| Formula | Symmetry | System | Method | Remark | Result |
|---|---|---|---|---|---|
| (100) monoclinic Co2Ni3Al2 surface | C2/m | 11.2 Å film | DFT-HSE06 | doubtful: it includes the strain energy of another functional's geometry | E_surf 2.01 J/m² |
| HgZnSeTe | P1 | neutral Zn vacancy (next to 2 Se and 2 Te), 32-atom cell, from the pure elements | r2SCAN+SOC | doubtful: it includes the strain energy of another functional's geometry | energy of formation 2.62 eV |
| SnPtGe | F-43m | - | DFT-r2SCAN | - | density of states N(E) averaged over approximately EF ± 0.4 eV 0.372 states/eV per atom |
| orthorhombic Si4C3Ge | Pmc2_1 | neutral germanium-site vacancy, 32-atom cell, from the pure elements | DFT-r2SCAN | - | energy of formation 3.03 eV |